Simulation summary

clean tungsten (110) surface, reaction HfCpCl3 → C5H4Cl3Hf* + H* (by C-H scission; HfCpCl3 = trichloro(cyclopentadienyl)hafnium) at a full inhibitor layer of butanethiol (bound by BuSH → C4H9S* + ½ H2; 6.1 per nm²), less one molecule per cell,, 1.48 nm² cell; r²SCAN+rVV10 (remark: the inhibitors move aside, over an unknown barrier; the reference layer relaxed to a lower form); interatomic distance between the reacting carbon and hydrogen atoms at the transition state 1.44 Å; interatomic distance between the reacting hydrogen and tungsten atoms at the transition state 2.78 Å; interatomic distance between the reacting carbon and tungsten atoms at the transition state 2.27 Å
clean copper (111) surface, reaction [C6H6N]* + AlCl3 → Cl* + [C6H6N]AlCl2 at a full inhibitor layer of aniline (bound by aniline → C6H6N* + ½ H2; 5.4 per nm²), less one molecule per cell,, 1.48 nm² cell; r²SCAN+rVV10 (remark: not checked against measurements; a lower path may exist); transition-state level, with the zero of energy at the separated reactants 0.07 eV; transition-state energy relative to the adsorbed state 1.04 eV
ruthenium (0001) surface with an ordered (2×2) oxygen adlayer in hcp hollows at 1/4 monolayer coverage, tricarbonyl(trimethylenemethane)ruthenium adsorbed on a full inhibitor layer of aniline (bound by aniline → C6H6N* + ½ H2; 4.0 per nm²), 1.76 nm² cell, gas at 10 Pa; transition-state theory on optB88-vdW//r²SCAN+rVV10 (remark: not checked against measurements; with estimated vibrations); lg θ$_{eq}$ for molecular adsorption at 250 °C, with no reactions considered -8.4
(0001)-oriented hexagonal La$_{2}$O$_{3}$ with a hydroxyl-terminated surface carrying 10.0 OH sites per nm², reaction MoCl5 → MoCl4* + Cl* at a full inhibitor layer of butanethiol (bound by BuSH + OH* → C4H9S* + H2O; 5.8 per nm²), 1.20 nm² cell, gas at 10 Pa; transition-state theory on r²SCAN+rVV10 (remark: not checked against measurements; a structure isn't fully relaxed; a surface atom is drawn up, over an unknown barrier; from a constrained structure, not a true saddle; the slab has a lower form; the surface has many forms, and lower ones may exist; with estimated vibrations); decadic logarithm of the rate coefficient in s⁻¹ for reaction out of the adsorbed state at 400 °C -16.2
TiN (100), bare, reaction [C6H6N]* + Ru(PhEt)(Et-chd) → [C6H6N]Ru(PhEt)* + Et-chd (Ru(PhEt)(Et-chd) = (1-ethyl-1,4-cyclohexadiene)(ethylbenzene)ruthenium) at a full inhibitor layer of aniline (bound by aniline → C6H6N* + ½ H2; 4.5 per nm²), less one molecule per cell,, 1.78 nm² cell, gas at 10 Pa; transition-state theory on optB88-vdW//r²SCAN+rVV10 (remark: not checked against measurements; with estimated vibrations); lg(k$_{des}$/s⁻¹) for gaseous product desorption, T = 250 °C 10.9
Cu$_{2}$O(100) model of the Cu native oxide, with 5.6 bridging OH sites per nm², reaction O-H* + MoO2(acac)2 → O-MoO2(acac)* + Hacac (MoO2(acac)2 = bis(acetylacetonato)dioxomolybdenum), 1.43 nm² cell; rev-vdW-DF2//r²SCAN+rVV10 (remark: not checked against measurements); overall energy change of reaction from isolated reactants to isolated products -0.61 eV
amorphous Al$_{2}$O$_{3}$ with 7.2 OH/nm², reaction SiH3Cl → SiH3* + Cl* (with one of the surface's OH pulled off it and onto the Si in the product's settled form, so that the unit has no bond to the surface), 1.11 nm² cell; optB88-vdW//r²SCAN+rVV10 (remark: r2SCAN+rVV10 missed its lab check on barriers; a lower path may exist; includes a surface proton's move; one patch of a glass that a learned potential made; the slab has a lower form); transition-state energy relative to the adsorbed state 1.24 eV
bare NiSi(010), in the setting Pnma, whose b is the shortest axis, reaction Hf(NMe2)4 → Hf(NMe2)3* + NMe2* (Hf(NMe2)4 = tetrakis(dimethylamido)hafnium) at a full inhibitor layer of aniline (bound by aniline → C6H6N* + H*; 2.7 per nm²), 1.13 nm² cell; rev-vdW-DF2//r²SCAN+rVV10 (remark: not checked against measurements; from a constrained structure, not a true saddle; the slab has a lower form); transition-state level, with the zero of energy at the separated reactants 1.78 eV; transition-state energy relative to the adsorbed state 2.71 eV; transition-state energy difference between the inhibited and uninhibited surfaces (inhibited − uninhibited, each at its best site) 3.81 eV
amorphous WO3 with 4.1 OH per nm² (a model of tungsten's native oxide), carrying the product of MoO2(acac)2 → MoO2(acac)* + acac*, reaction MoO2(acac)* + H2 → (MoO2(acac)·H2)* (with its H-H bond parted), 1.46 nm² cell, gas at 10 Pa; transition-state theory on r²SCAN+rVV10 (remark: not checked against measurements; a spin crossing wasn't calculated; one patch of a glass that a learned potential made; other bonds change too; the path was followed in a higher electronic state; the precursor's own reaction is doubtful; with estimated vibrations); log₁₀ of the net reaction rate per surface site (s⁻¹) at 150 °C, side reactions ignored -16.7; log₁₀ of the net reaction rate per surface site (s⁻¹) at 250 °C, side reactions ignored -13.0; log₁₀ of the net reaction rate per surface site (s⁻¹) at 350 °C, side reactions ignored -10.5; log₁₀ of the net reaction rate per surface site (s⁻¹) at 450 °C, side reactions ignored -9.1
amorphous Si$_{3}$N$_{4}$ bearing 4.3 fluorine atoms and 4.3 NH groups per square nanometer, reaction Ru(EtCp)2 → Ru(EtCp)* + EtCp* (opening one of the surface's Si-N bonds; Ru(EtCp)2 = bis(ethylcyclopentadienyl)ruthenium), 1.16 nm² cell, gas at 10 Pa; transition-state theory on r²SCAN+rVV10 (remark: this method missed its lab check on sticking probabilities; crowded by its periodic images; its edge-sharing tetrahedra may be unusually reactive; one patch of a glass that a learned potential made; the product can fall back, so it assumes a further step that takes 1 s; the slab has a lower form; with estimated vibrations); log₁₀ of the net reaction rate per surface site (s⁻¹) at 150 °C, side reactions ignored -35.3; log₁₀ of the net reaction rate per surface site (s⁻¹) at 250 °C, side reactions ignored -31.1; log₁₀ of the net reaction rate per surface site (s⁻¹) at 350 °C, side reactions ignored -28.3; log₁₀ of the net reaction rate per surface site (s⁻¹) at 450 °C, side reactions ignored -26.3
clean molybdenum (110) surface, reaction C6H5* + H2 → C6H6 + H* at a full inhibitor layer of C6H6 (bound by C6H6 → C6H5* + ½ H2; 2.6 per nm²), 1.54 nm² cell, gas at 10 Pa; transition-state theory on rev-vdW-DF2//r²SCAN+rVV10 (remark: r2SCAN+rVV10 missed its lab check on layers' densities and losses; a lower path may exist; the loss may only thin the layer); log₁₀ of the net reaction rate per surface site (s⁻¹) at 150 °C, side reactions ignored -7.8; log₁₀ of the net reaction rate per surface site (s⁻¹) at 250 °C, side reactions ignored -4.7; log₁₀ of the net reaction rate per surface site (s⁻¹) at 350 °C, side reactions ignored -2.9; log₁₀ of the net reaction rate per surface site (s⁻¹) at 450 °C, side reactions ignored -1.7
amorphous HfO$_{2}$ with 6.7 OH/nm², reaction O-H* + MoCl5 → O-MoCl4* + HCl at a full inhibitor layer of trimethoxy(propyl)silane (bound by Si(nPr)(OMe)3 + H* → SiC5H13O2* + CH4O; 2.5 per nm²), 1.19 nm² cell; optB88-vdW//r²SCAN+rVV10 (remark: not checked against measurements; from a constrained structure, not a true saddle; one patch of a glass that a learned potential made; the true top may be higher); transition-state level, with the zero of energy at the separated reactants 1.10 eV; transition-state energy relative to the adsorbed state 1.93 eV; transition-state energy difference between the inhibited and uninhibited surfaces (inhibited − uninhibited, each at its best site) 2.99 eV